Computed values

crystal  system  theory  remark  phonon thermal conductivity at 300 K with mean free paths limited to 20 nm by boundary scattering [W/mK]  phonon thermal conductivity at 300 K with mean free paths limited to 100 nm by boundary scattering [W/mK]  phonon thermal conductivity at 300 K with mean free paths limited to 1000 nm by boundary scattering [W/mK]
4H-silicon carbide  substitutional Ge on the C site (GeC), 4H polytype, hexagonal (h) C site, charge +1, 1 unpaired electron, no free-carrier scattering, 1e20 defects/cm³, averaged over directions  HSE06 (partly with r2SCAN force constants) + T-matrix and Boltzmann transport  the same calculation in r2SCAN missed its lab check on dopants that give free carriers; the defect's scattering is probably a little low; leaves out scattering by the defect's spin or reorientation; rough, as its electronic state depends on the k-points; the force constants are rough  22.9  43.7  68.9